{"compound": "La2Ru2Al", "space_group": "C2/c", "method": "r2SCAN meta-GGA", "ΔE_f [eV per atom]": -0.44}
{"compound": "Rb2MgCl2Br2", "space_group": "I4/mmm", "system": "(001) surface, 8.4 Å film", "method": "HSEsol", "calculated smallest valence-to-conduction band gap at the same k-point [eV]": 5.652}
{"compound": "lutetium pyrogermanate", "space_group": "C2/m", "system": "neutral missing Ge atom, supercell of 33 atoms", "method": "BLYP", "total spin magnetic moment of the cell [μB]": 4, "maximum local spin moment [μB]": 0.881}
{"compound": "MnPt2Se6", "system": "neutral Se on the Pt site in a sheet, supercell of 27 atoms", "method": "r2SCAN+rVV10", "IP [eV]": 5.69}
{"compound": "C54-titanium disilicide", "system": "Mg substituting for Ti, 12.5% Mg-doped", "method": "DFT (PBEsol)", "electronic density of states near the Fermi level (within about 0.4 eV) [states/eV per atom]": 0.372}
{"compound": "sodium diselenide", "space_group": "P63/mmc", "system": "(11-20) surface, 7.0 Å slab", "method": "HSE06 hybrid DFT", "IP [eV]": 4.76}
{"compound": "beta′-Mg9Si5", "system": "Mn substituting for Si (site 3 of 3), 1 out of 10", "method": "DFT (PBEsol)", "ΔE_sub [eV]": 2.46}
{"compound": "TaSiTe", "space_group": "P4/nmm", "system": "nanosheet, layer count 3", "method": "rVV10", "electronic density of states near the Fermi level (within about 0.2 eV) [states/eV per atom]": 0.437}